zinc-blende indium(III) phosphide, pair made of Be incorporated on the In sublattice and a P-site vacancy, charge 0, atom: P with 1 Be at 2.14 Å and 3 In at 2.57 to 2.58 Å, 2.1 Å from the defect
functional: PBEsol ΔSCF on r2SCAN geometries
remark: such values missed their lab check, which had only other elements; one k-point can split like atoms by about 0.3 eV
ΔEB(P 2p) relative to the perfect crystal: -0.09 eV